Simulation summary

Calculations on Li2HgSc2Te5 (R3m) with HSE06 yield a calculated min. direct gap of 1.62 eV.
Calculations on Si3H3OBr7·H2O (P1) with r2SCAN yield a high-frequency dielectric constant of 2.54.
Calculations on Sr<sub>2</sub>MnGaO<sub>5</sub> (#31) with r2SCAN yield a formation enthalpy of -2.51 eV per atom.
With r²SCAN+rVV10, we obtain for discandium trisulfide (Sc<sub>2</sub>S<sub>3</sub>) (#71) an atomic volume of 21.3 Å^3/atom.
With DD-r²SCANH with spin-orbit coupling, we obtain for BaBiO<sub>2</sub>I (#63) a difference between the lowest direct and fundamental band gaps (E<sub>dir</sub> − E<sub>g</sub>) in DD-r2SCANH of 0.20 eV.
With r2SCAN, we obtain for BaLu<sub>2</sub>F<sub>8</sub> (#12) a r2SCAN-calculated ε<sub>inf</sub> of 2.48.
With G0W0 with the Wannier-Mott model (from r²SCAN), we obtain for Na<sub>4</sub>P<sub>2</sub>Se<sub>6</sub> (#64) a lowest direct excitonic transition energy from G₀W₀ and the Bethe–Salpeter equation of 3.67 eV.
With r²SCAN+rVV10, we obtain for LiDyS<sub>2</sub> (#166) (remark: 4f moments left out) a net spin moment of 0.00 μB per atom.
Calculations on CsNaMoO<sub>4</sub> (#7) with r²SCANh yield an atomic volume of 22.9 Å^3/atom.
Calculations on Zr<sub>2</sub>N (#10) with r2SCAN yield a ρ<sub>calc</sub> of 6.73 g/cm3, a formation energy with respect to competing phases of 47 meV per atom, an atomization energy per atom of 6.72 eV per atom and a density of states at the Fermi energy of 0.38 per eV per atom.
Calculations on NaMn2O4 (Pmmn) with r²SCAN+U yield a formation enthalpy of -1.97 eV per atom.
Calculations on NaMnWCl<sub>6</sub> (#149) with r2SCAN yield a magnetisation μ_0M computed with the r²SCAN functional of 0.00 T.